Computed values

formula  symmetry  case  method  remark  local magnetic moment on K in the most stable configuration [μB]  relaxation volume in the lowest-energy state [Å^3]  minimum K-Ti distance in the ground state [Å]
Ti  P63/mmc  K migration by the vacancy mechanism, on Ti's site, paired with a vacancy of Ti  r2SCAN  a structure wasn't relaxed in its final electronic state  0  7.4  2.81